{"formula": "FrLiHgPo2", "sg": "Cmme", "xc": "r²SCAN+rVV10", "formation energy per atom [eV atom⁻¹]": -0.71}
{"formula": "Mn2Pd4AlSn", "sg": "R-3m", "xc": "r²SCAN with spin–orbit coupling", "magnetocrystalline anisotropy constant [MJ/m³]": 0.19, "MCA energy [meV per magnetic atom]": 0.072, "anisotropy field [T]": 0.57, "dimensionless magnetic hardness (κ)": 0.59, "theoretical limit of the magnetic energy product (BH)_max [kJ/m³]": 135, "spin magnetization μ₀M [T]": 0.82}
{"formula": "Ti5NbNi4", "sg": "P4/mmm, tetragonal", "xc": "r2SCAN", "⟨q_Bader⟩(Ti) [e]": 1.21, "⟨q_Bader⟩(Nb) [e]": -0.65, "⟨q_Bader⟩(Ni) [e]": -1.35}
{"formula": "Mn4Co8GaSi3", "sg": "R-3m, rhombohedral", "xc": "r2SCAN", "average Bader volume per Mn atom [Å³]": 9.6, "average Bader volume per Co atom [Å³]": 11.4, "average Bader volume per Ga atom [Å³]": 11.4, "average Bader volume per Si atom [Å³]": 11.6}